Computed values

Within r²SCAN molecular dynamics, one impact of a neutral 5 eV F atom on bare amorphous InGaZnO4 (incident along the normal, aimed at a point 0.1 Å from the highest In atom, on a line that passes 1.69 Å from O at the top and 0.10 Å from In 1.2 Å below the top, slab at 0 K) (remark: one trajectory, not a mean; a learned potential made the glass) is found to have a max. F depth relative to the highest host atom (positive below, negative above) of -0.35 Å, a minimum projectile–Ga distance along the trajectory of 3.30 Å, a minimum projectile–In distance along the trajectory of 1.55 Å and a minimum projectile–O distance along the trajectory of 1.83 Å.